First-principles data

tin titanium selenide (SnTiSe4), In on the Sn site in a sheet, 16.7% In / DFT-LDA / density of states within about 0.4 eV of the Fermi level: 0.329 states/eV per atom
cadmium oxide (CdO) [Fm-3m, cubic], P on the O site, 1 in 16 / DFT-LDA / density of states within about 0.4 eV of the Fermi level: 0.170 states/eV per atom